Computed values

aluminum nitride (space group P6_3mc, no. 186), ordered Ge-for-Al substitution (1 per 8 Al sites), wurtzite, charge-neutral Al7GeN8 supercell, space group P3m1, uniaxial tension along [0001], other stress components relaxed / DFT-r2SCAN (remark: run without spin, though a magnetic state lies lower at the highest stress) / shortest Ge-N distance (among the unstrained crystal's neighbours, at the highest stress): 1.94 Å / longest Ge-N distance (among the unstrained crystal's neighbours, at the highest stress): 2.94 Å / shortest Al-N distance (among the unstrained crystal's neighbours, at the highest stress): 1.82 Å / longest Al-N distance (among the unstrained crystal's neighbours, at the highest stress): 2.35 Å
gaseous Ge(guan)2, guan: N,N'-diisopropyl-2-dimethylamidoguanidinato / PBE0-D3(BJ) / shortest Ge-N distance (centre to ligand): 1.979 Å / longest Ge-N distance (centre to ligand): 2.405 Å / intrinsic atomic orbital charge on the central Ge: 0.53 e / Bader charge on the central Ge: 1.17 e
gaseous Ge(NCO)4⁻, doublet, anion of: tetrakis(isocyanato)germane / ωB97X-D3(BJ) / shortest Ge-N distance (center to ligand): 1.870 Å / longest Ge-N distance (center to ligand): 2.020 Å / smallest N-Ge-N angle: 94 degrees / largest N-Ge-N angle: 166 degrees